Compound, Space group, Case, Functional, Remark, Result
SiF2I2 on the mixed silicon/titanium-terminated Ti5Si3 (0001) surface, -, -, RPBE//rev-vdW-DF2, the same calculation in rev-vdW-DF2 missed its lab check on binding energies; the program warned about an electronic state; an adsorbate has partly split, harmonic free energy of adsorption at 10 Pa (200 °C) 0.09 eV; harmonic free energy of adsorption at 10 Pa (300 °C) 0.35 eV; harmonic free energy of adsorption at 10 Pa (400 °C) 0.62 eV
a-InGaZnO (In:Ga:Zn = 3:2:1), -, "O atom (bonded to 1 In, 1 Ga and 1 Zn; 3.00 Å from the defect) at interstitial H (charge -1; as a hydroxyl; nearest metals Ga at 2.5 Å, Ga at 2.6 Å, Ga at 2.6 Å, In at 2.8 Å and In at 2.8 Å)", r2SCAN, "such values missed their lab check; a learned potential made the glass; it may ionize in a larger cell; metals trap two of the electrons, and in HSE06 such forms are almost never as stable as charge +1; includes a lasting rearrangement of the glass", quadrupole coupling C_Q of ¹⁷O 6.50 MHz; field-gradient asymmetry η 0.61
4H-SiC, P63mc, "complex formed by a vacant silicon site and carbon-site nitrogen (Va_Si–N_C), on a hexagonal C lattice site and a quasi-cubic Si lattice site, total spin moment 2 μB in the -1 charge state and 1 μB in the -2 charge state", HSE06, -, transition level above valence band (-1/-2) 2.30 eV; transition level below conduction band (-1/-2) 0.84 eV
orthorhombic TiSi, Pnma, "hafnium diffusion by exchange with a vacancy, substituting for Ti, with an Ti vacancy partner, cell setting b < c < a", optB86b-vdW on r²SCAN geometries, not checked against measurements, solute-vacancy binding energy (positive if they attract) 0.04 eV